At the RPBE on r2SCAN geometries level, Sc diffusing by the vacancy mechanism in rhodium aluminide in Pm3̄m (substitutional on the Al site, paired with an Al vacancy, chemical potentials limited by the elemental phases or spontaneous vacancy formation, competing compounds neglected) (remark: the same calculation in r2SCAN missed its lab check; diffusion in real samples may be far faster) shows a diffusion activation energy at the equilibrium vacancy concentration under Rh-rich conditions of 2.00 eV and a diffusion activation energy at the equilibrium vacancy concentration under Al-rich conditions of 3.59 eV.

At the r2SCAN-D4//ωB97X-D3(BJ) level, the gas-phase ligand-exchange reaction InCl₃ + SiH(CH₃)₃ → InHCl₂ + SiCl(CH₃)₃ (remark: not checked against measurements) shows a ΔH‡ (298 K, singlet path, vs. separated reactants) of 39.7 kJ/mol.

According to dielectric-dependent range-separated hybrid r2SCAN, niobium interstitial embedded in the layer of an unsupported 2H-WS₂ monolayer has a ground-state charge for electron chemical potential at midgap of 0.00 e, a highest accessible stable charge state q of 1 e and a lowest thermodynamically stable charge state of -1 e.

At the DFT-HSE06 level, nitrogen substituting for oxygen near the interface of amorphous Al₂O₃ on amorphous InGa₃Zn₂O₈ (d = 1.1 Å from interface 1 into a-InGa₃Zn₂O₈, first shell 2 Ga / 1 In) (remark: one site in one model; includes a wider rearrangement of the stack; not converged with the cell's size; an unsure charge correction; its depth differs with its charge; this method missed its lab check) shows a thermodynamic transition level ε(+4/+3) relative to the valence band maximum of amorphous Al₂O₃ of 1.52 eV and a (+4/+3) charge transition level below the CBM of amorphous Al₂O₃ of 3.92 eV.

According to r2SCAN+rVV10, Cl-doped Ru(0001)/bilayer graphene coincidence interface (most stable interstitial site, one solute atom per 0.82 nm², matched at 13:16 surface cells, rotated by 13.9°, graphene strained by -1% and -1%) (remark: not checked against measurements; an idealized interface, with no sites tried inside the graphene) has a dopant or impurity segregation energy, bulk Ru substitutional site as zero (negative if trapped) of -1.13 eV.

According to r2SCAN+rVV10, the band of the antisymmetric Si-C stretch of CH3 bonded to Si (mixed with the rock of CH3 bonded to Si; one mode per cell) at the reacting site after the step SiMe3(NMe2) → SiMe3* + NMe2* on clean (111) surface of silver (1.2 nm² supercell) (remark: such values missed their lab check in r2SCAN+rVV10; the product may have lower forms) has a ν̃_harm of 670 cm-1.

According to ωB97M-V//ωB97X-D3(BJ), the dissociation of gas-phase ZrF₄(PH₃) on electron capture into neutral F and a loose fragment complex of overall formula ZrF₃(PH₃)⁻ (remark: not checked against measurements) has a thermodynamic energy threshold E_thr at 0 K of 5.95 eV.

According to HSE06 on r2SCAN geometries, an O atom (bonded to 3 In; 2.43 Å from the defect) at an O vacancy with one H 2.8 Å away (charge -1; as H on metal; the missing O was bonded to 3 In; the metals nearest to the vacant site are In at 1.9 Å, In at 2.0 Å, In at 2.5 Å, In at 3.1 Å and In at 3.2 Å) in In-Ga-Zn oxide (amorphous, 4:2:3 metal atomic ratio) (remark: such values missed their lab check; a learned potential made the glass; metals trap two of the electrons, and in HSE06 such forms are almost never as stable as charge +1) has a ¹⁷O quadrupolar coupling constant C_Q of 6.27 MHz.